With r2SCAN+rVV10, we obtain for tetragonal-phase (P4mm) BaTiO3(001) with SrO-terminated SrRuO3(001) top and bottom contacts shorted together (ferroelectric thickness 17 cation layers, TiO2 terminal planes, -1% strain along both in-plane axes, cubic perovskite SrRuO3 contacts strained to match the film, abrupt interfaces, one domain, first layer next to the electrode that P points away from) (remark: not checked against measurements) a mean cation Bader charge q_Bader in cation plane 7 of 2.29 e, a mean cation Bader charge q_Bader in cation plane 8 of 1.56 e, a mean cation Bader charge q_Bader in cation plane 9 of 2.29 e, a mean cation Bader charge q_Bader in cation plane 10 of 1.56 e, a mean cation Bader charge q_Bader in cation plane 11 of 2.29 e and a mean cation Bader charge q_Bader in cation plane 12 of 1.56 e. Calculations on H_O in C-type Y2O3 with hybrid DFT (HSE06) (remark: a further charge may be stable; this method missed its lab check) yield a most positive stable charge state of 1 e and a lowest stable charge state q of -1 e. Calculations on In on Si's site near the interface of SiO2 on Si(001) (3.6 Å into the Si from interface 1) with DFT (r2SCAN) (remark: one site in one model; the same calculation in HSE06 missed its lab check) yield a defect level (0/-1) above EV of silicon of 0.13 eV. With DD-RSH-CAM, we obtain for Ti_i in B-Ta2O5 (remark: a lower state may be missing; a charge may not be stable; a further charge may be stable; this method missed its lab check) a lowest stable charge state q of 0.00 e. Calculations on polar orthorhombic Hf0.5Zr0.5O2 (space group 29) with cation-site Sc at 12.5% and compensating O vacancies on 3.12% of the O sublattice (zero stress, one Hf14Zr14Sc4O62 special quasirandom structure (SQS)) with r2SCAN+rVV10 (remark: not checked against measurements) yield a Hill bulk modulus, BH of 204 GPa and a shear modulus (Voigt–Reuss–Hill average) of 85 GPa. Calculations on Ti_i in GaSb (using elemental reference phases for the atomic chemical potentials) with rev-vdW-DF2 with HSE06 band edges (remark: an unsure finite-size correction; a lower state may be missing; not checked against measurements) yield a midgap formation energy of 1.45 eV and a defect charge state q (EF at midgap) of 1 e. With RPA@PBEsol//r2SCAN+rVV10, we obtain for NH3/α-cristobalite SiO2(101) with 4.9 Cl nm⁻² (0.61 intact molecules per nm²) (remark: not checked against measurements) an adsorption energy E_ads (negative = exothermic) of -0.19 eV. Calculations on the surface step RuCl* + H* → Ru* + HCl* over Al-terminated RuAl(100) with rev-vdW-DF2 (remark: this method puts whole depositions too far uphill) yield a reaction energy with each species adsorbed separately of 1.89 eV. With B2GP-PLYP-D3(BJ)//ωB97X-D3(BJ), we obtain for the gas-phase dissociative ionization e⁻ + AlMe2(OtBu) → AlMe(OtBu)⁺ + CH3 + 2 e⁻ (remark: not checked against measurements) a thermodynamic threshold energy at 0 K of 9.57 eV. Calculations on the gas-phase dissociative ionization e⁻ + SiH3(StBu) → SiH3 + StBu⁺ (rearranged) + 2 e⁻ with ωB97M-V//ωB97X-D3(BJ) (remark: not checked against measurements) yield a thermodynamic threshold energy at 0 K of 9.96 eV. With ωB97M-V/SMD//B3LYP-D4, we obtain for the aqueous oxidation of the Si-Sn bond of Si(OH)3-SnH3 (a cluster model of SiGeSn) by peracetic acid (3 further explicit waters, etchant at 1 mol/L, an alternative to the lowest path found, one-step oxidation) (remark: this method missed its lab check) a ΔG‡ at 25 °C (maximum rise in G from the reactants or any prior minimum) of 95.7 kJ mol⁻¹. Calculations on the removal of one surface atom as ZnF2(g) on hydroxylated wurtzite ZnO(0001) with 5.6 bridging OH per nm², plus 7.4 HF per nm² adsorbed on it (1.08 nm² supercell) with HSE06//r2SCAN+rVV10 (remark: not checked against measurements; a rebuilt layer, which a real surface needn't reach; an upper bound; the polar slab has an unscreened field) yield a lowest removal energy found among the sites, with any ligands supplied by the surface of 3.22 eV. With hybrid DFT (HSE06), we obtain for Ge_N in beta-Si3N4 (3-fold Si-coordinated N site, mean distance 1.74 Å, total magnetic moment 1 μB for q = 0 and 0 μB for q = -1, metastable configuration for q = 0) (remark: one charge is never the lowest (negative U); it has rearranged away from the named sites; other motions may carry the capture; the carrier changes its orbital on the way; one vibration describes it poorly; such barriers missed their lab check, and real ones can be far lower) a non-radiative hole-capture barrier by Marcus theory, starting from charge state -1 of 0.30 eV. Calculations on gaseous RuF5 (name: ruthenium pentafluoride) with ωB97M-V//ωB97X-D3(BJ) (remark: not checked against measurements; unsure, as CCSD(T) disagrees) yield an IE_v of 13.12 eV. Calculations on the coincidence interface of Cu(111) with O-terminated α-Al2O3(0001) (lattices matched 13:4 by surface cells, in-plane rotation 13.9°, Al2O3 lattice strained to fit by -4.2% and -4.2%) with DFT (r2SCAN) (remark: this method missed its lab check; an idealized interface; the partner is strained, as a thick film wouldn't be; the bare oxygen-rich face may have a lower form) yield a work of adhesion, Wad of 4.87 J/m^2 and an interfacial work of separation, each face keeping its own interfacial atoms of 5.43 J/m^2. Calculations on a Si dangling bond (backed by three Si) with added OH near the interface of HfO2 on Si(001) (depth 0.6 Å in the Si, upper (001) face against HfO2, interface 1) with hybrid DFT (HSE06) (remark: one site in one model; a nearby site is lower; a lower state of another sort isn't counted; the site was built around H, so may be tight; a lower structure may be missing; not checked against measurements) yield a binding energy (positive if bound) relative to a free OH radical (Fermi level at the VBM of Si) of 4.22 eV. Calculations on CH3CHNCH3 on the mixed nickel/silicon-terminated NiSi (111) surface with detailed balance with unit sticking on rev-vdW-DF2 (remark: this method missed its lab check on binding energies) yield a base-10 logarithm of the desorption rate constant in s⁻¹ at 200 °C of -4.3, a base-10 logarithm of the desorption rate constant in s⁻¹ at 300 °C of -0.3 and a base-10 logarithm of the desorption rate constant in s⁻¹ at 400 °C of 2.4. With r2SCAN on r2SCAN+rVV10 geometries, we obtain for a surface Rh atom (bonded to 9 Rh, and to N of the adsorbate; 0.1 Å above the adsorbate-free surface's top heavy atom) beside reacted SiH(NMe2)3 (split into C6H18N3Si (on Rh) and H (on Rh)) on adsorbate-free Rh (111) facet (θ = 1.01 nm⁻²) (remark: other products may be lower) a ground-state QTAIM charge of Rh of 0.08 e and a QTAIM charge of Rh in the presence of the core hole, including the hole's charge of -0.04 e. With r2SCAN+rVV10, we obtain for the ligand transfer F* + SiCl2(CH3)2 → Cl* + SiFCl(CH3)2, which hands Cl to a top Ga atom (originally bonded to 3 F and 2 O) on fluorinated (010)-oriented beta-phase Ga2O3, fluorine areal density 11.6×10¹⁴ cm⁻² (1.37 nm² supercell) (remark: the ligand ends on another atom; the surface is metastable, as it has a lower form) a Cl-Ga distance in the product between the atoms that were meant to bond of 3.57 Å. With HSE06 (relaxed in HSE06), we obtain for interstitial O in amorphous In-Zn oxide (In:Zn = 1:5) (at a site where it rests at charge 0 as a peroxide ion, with O bonded to In at 2.13 Å, In at 2.44 Å, and O bonded to Zn at 1.97 Å, Zn at 2.07 Å, In at 2.22 Å) (remark: a learned potential made the glass; not checked against measurements, and a related check on crystals missed; one site in one model) an effective electron–electron correlation energy U of -1.07 eV. With ωB97M-V//r2SCAN+rVV10, we obtain for the reaction Si3H8(g) + H* → SiH3* + Si2H6(g) (exchange with a surface group; the two bonds swap partners) at a surface Ge atom on H-covered Ge(110) (1.36 nm² supercell) (remark: not checked against measurements) a binding energy before reaction (negative if bound) of -0.44 eV, an E(separated products) − E(separated reactants) of -0.34 eV, a ΔE_rxn from the separated reactants to the adsorbed products, prior to desorption of -0.69 eV and a desorption energy of the gaseous product of 0.34 eV. With ωB97M-V/SMD//B3LYP-D4, we obtain for the intermediate in the aqueous cleavage of the Hf-O bond of Hf(OH)3-OHf(OH)3 (a cluster model of HfO2) by HF with H3O⁺ (3 further explicit waters, etchant at 1 mol/L, its parts already together, a path on which the metal first binds the new group; at this point: with the bond whole and a new group other than water on the metal) a Hf-O Wiberg bond order (bond to the leaving group) of 0.45, an IAO atomic charge at the Hf centre of 1.77 e, a q_IAO(leaving O) of -0.81 e and a WBI(Hf–F, new bond) of 0.68. With PBEsol on r2SCAN+rVV10 geometries, we obtain for Ruddlesden-Popper Sr5Ti4O13 ((001) film at -1% biaxial strain, space group Ccce, the ideal Ruddlesden-Popper cell's axes a ≤ b) (remark: not checked against measurements) an average BEC of Sr along a of 2.48 e, a mean Born effective charge Z*bb of Sr of 2.48 e, a mean Z*cc(Sr) of 2.66 e, an average BEC of Ti along a of 7.26 e, a mean Born effective charge Z*bb of Ti of 7.26 e and a mean Z*cc(Ti) of 6.26 e. Calculations on Zn on Fe(100) in pseudomorphic registry (2 ML thick) with r2SCAN+rVV10 yield a surface work function of 4.24 eV, a d_min(first layer–Fe_sub) of 2.55 Å, a Bader partial charge per atom in the first layer of -0.11 e and a surface-layer spin moment per atom, magnitude, from Hirshfeld analysis of 0.02 μB.